formula; space group; theory; result
tetragonal Ag3 Ca2 Ga4 In1; P-4m2; r²SCAN; "calcium electric field gradient (V_zz) 1.46 ×10²¹ V/m²; quadrupole asymmetry parameter for calcium 0.22; size of the Ca NMR quadrupolar coupling C_Q 1.44 MHz; highest Ca NQR frequency 0.306 MHz; indium electric field gradient (V_zz) -4.05 ×10²¹ V/m²; quadrupole asymmetry parameter for indium 0.00"
ZrNb5; Cmmm; r²SCAN; "zirconium electric field gradient (V_zz) 2.06 ×10²¹ V/m²; quadrupole asymmetry parameter for zirconium 0.53; size of the Zr NMR quadrupolar coupling C_Q 8.77 MHz; highest Zr NQR frequency 2.50 MHz"
ScTiRh2; P4/mmm; r²SCAN; "scandium electric field gradient (V_zz) 1.34 ×10²¹ V/m²; quadrupole asymmetry parameter for scandium 0.00; size of the Sc NMR quadrupolar coupling C_Q 7.11 MHz; highest Sc NQR frequency 1.52 MHz; titanium electric field gradient (V_zz) -0.53 ×10²¹ V/m²; quadrupole asymmetry parameter for titanium 0.00"
orthorhombic Mn1 O4 Rh1; Cmmm; r²SCAN+U; "manganese electric field gradient (V_zz) 3.30 ×10²¹ V/m²; quadrupole asymmetry parameter for manganese 0.62; size of the Mn NMR quadrupolar coupling C_Q 26.3 MHz; highest Mn NQR frequency 7.42 MHz; rhodium electric field gradient (V_zz) -8.48 ×10²¹ V/m²; quadrupole asymmetry parameter for rhodium 0.67"
Ti2CrMn5B2; P4/mbm; r²SCAN; "titanium electric field gradient (V_zz) -2.15 ×10²¹ V/m²; quadrupole asymmetry parameter for titanium 0.86; size of the Ti NMR quadrupolar coupling C_Q 12.8 MHz; highest Ti NQR frequency 2.53 MHz; chromium electric field gradient (V_zz) -0.03 ×10²¹ V/m²; boron electric field gradient (V_zz) -0.31 ×10²¹ V/m²"
orthorhombic Np1 Ra2 S4; Pbam; r²SCAN+rVV10; "radium electric field gradient (V_zz) -21.6 ×10²¹ V/m²; quadrupole asymmetry parameter for radium 0.14"
hexagonal C2 Sc1 W1; P6₃/mmc; r²SCAN; "scandium electric field gradient (V_zz) 1.05 ×10²¹ V/m²; quadrupole asymmetry parameter for scandium 0.00; size of the Sc NMR quadrupolar coupling C_Q 5.60 MHz; highest Sc NQR frequency 1.20 MHz; tungsten electric field gradient (V_zz) -13.6 ×10²¹ V/m²; quadrupole asymmetry parameter for tungsten 0.00"
monoclinic Na2 Pu1 Sn1 Te4; P2/m; r²SCAN+rVV10; "tin electric field gradient (V_zz) 1.90 ×10²¹ V/m²; quadrupole asymmetry parameter for tin 0.13"
CaAgZn2Ga2; P-3m1; r²SCAN; "calcium electric field gradient (V_zz) -0.22 ×10²¹ V/m²; quadrupole asymmetry parameter for calcium 0.00; size of the Ca NMR quadrupolar coupling C_Q 0.214 MHz; highest Ca NQR frequency 0.046 MHz; silver electric field gradient (V_zz) 0.94 ×10²¹ V/m²; quadrupole asymmetry parameter for silver 0.00"
monoclinic C₆H₈Cl₂N₂O₂Zn; Pc; r²SCAN+rVV10; "zinc electric field gradient (V_zz) 3.24 ×10²¹ V/m²; quadrupole asymmetry parameter for zinc 0.40; size of the Zn NMR quadrupolar coupling C_Q 9.57 MHz; highest Zn NQR frequency 2.79 MHz"
cubic F19 Sr4 Zn6; I23; r²SCAN; "strontium electric field gradient (V_zz) 0.34 ×10²¹ V/m²; quadrupole asymmetry parameter for strontium 0.00; size of the Sr NMR quadrupolar coupling C_Q 2.51 MHz; highest Sr NQR frequency 0.419 MHz; zinc electric field gradient (V_zz) 3.55 ×10²¹ V/m²; quadrupole asymmetry parameter for zinc 0.58"
rhombohedral Ir2 La4 Se1; R-3m; r²SCAN+rVV10; "selenium electric field gradient (V_zz) 0.89 ×10²¹ V/m²; quadrupole asymmetry parameter for selenium 0.00"